Task: estimate the PBEsol result for Cr$_2$LiB$_6$ [P6/mmm].
Answer: net spin moment 0.00 μ_B/atom

Q: What does r2SCAN give for the neutral N vacancy in Hf$_3$NaN$_4$ [C2/m]?
A: The change in total supercell magnetisation on introducing a vacancy is 0.00 Bohr magnetons.

Q: What does r²SCAN+rVV10 give for Y2TeS2 [P-3m1] (no spin)?
A: The ΔE$_f$ is -2.16 eV/atom.

Q: What does r2SCAN give for Ga$_8$Co$_2$Mn [Cmmm]?
A: The ΔE$_f$ is -0.15 eV/atom.

Q: What does r²SCAN+rVV10 give for chalcopyrite copper indium diselenide [I$\bar{4}$2d]?
A: The mass density is 5.77 g/cc, the energy relative to the most stable decomposition products is -33 meV/atom, the cohesive energy is 3.58 eV/atom and the total density of states (TDOS) at E$_F$ is 0.00 per eV per atom.
As measured, it has a density of 5.89 g/cm³ (chalcopyrite) and a cohesive energy of 3.239 eV per atom (mass spectrometry).

Q: What does r²SCAN+rVV10 give for AlGaCu$_2$Se$_4$ [I$\bar{4}$]?
A: The ΔE$_f$ is -0.65 eV/atom.

Q: What does r2SCAN give for SmPtGa₃ [I-4m2, no. 119]?
A: The volume per atom is 18.5 Å³/atom.

Task: estimate the r2SCAN result for Ga$_2$RhFe$_4$ [R$\bar{3}$m].
Answer: volume per atom 12.7 Å³/atom

Q: What does r²SCAN+rVV10 give for Ag$_2$BaTlTe$_4$ [I4mm]?
A: The net spin moment is 0.00 μ_B/atom.

Q: What does HSE06 give for Ga3SiCN3 [Pm]?
A: The calculated minimum direct energy gap is 3.86 eV, the mass density is 5.49 g/cc and the energy relative to the most stable decomposition products is 62 meV/atom.

Task: estimate the the study of adsorption in HSE06+D4 (starting from r²SCAN+rVV10's structures) result for the (010) surface plane of orthorhombic zinc tin nitride [Pna2$_1$].
Answer: HSE06-D4 E$_{ad}$ of S -0.59 eV

Q: What does r2SCAN give for the (0001) surface plane of SnBaTeO$_6$ [P312]?
A: The VBM depth below vacuum is 4.53 eV.